DFT results

## cadmium sulfide (CdS) (P63mc), at 1.5 GPa
DFT-PBE results
change in volume: -2.611 %

## AlBN2 (P3m1), at 2 GPa
DFT-PBEsol results
change in volume: -0.782 %

## tetragonal InTe (I4/mcm), at 4 GPa
DFT-PBE results
change in volume: -13.19 %

## PdMoTe4 (P-3m1), at 0.5 GPa
rev-vdW-DF2 results
change in volume: -1.043 %

## β-Si3N4 (P63/m), at 9 GPa
DFT-PBEsol results
change in volume: -3.419 %

## calcium bismuth tantalum oxide (Ca2BiTaO6) (I4/m), at 2.5 GPa
DFT-PBE results
change in volume: -1.874 %

## copper cadmium nitride (Cu2Cd2N) (P4/mmm), at 3 GPa
DFT-r2SCAN results
change in volume: -4.145 %

## lithium tantalum niobium oxide (Li2TaNbO6) (R-3), at 6 GPa
DFT-PBEsol results
change in volume: -3.699 %

## Ni-In compound Ni2In3 (P-3m1), at 4 GPa
DFT-PBEsol results
change in volume: -3.277 %

## MnO2 (P42nm), at 4 GPa
DFT-r2SCAN results
change in volume: -1.502 %

## MoRe (P3m1), at 8 GPa
DFT-PBE results
change in volume: -2.659 %

## tungsten molybdenum oxide (W2MoO9) (P4/mmm), at 7.5 GPa
DFT-PBE results
change in volume: -3.072 %

## MoS2Te2W (P-6m2), at 6 GPa
PBE+D3(BJ) results
change in volume: -7.968 %

## strontium lead titanium oxide (SrPbTi2O6) (I-42m), at 4 GPa
DFT-PBEsol results
change in volume: -2.034 %

## Li2AgNbO4 (P-6m2), at 12 GPa
DFT-PBEsol results
change in volume: -12.39 %

## PbBi2Te4 (I-4m2), at 1.5 GPa
DFT-PBEsol results
change in volume: -3.401 %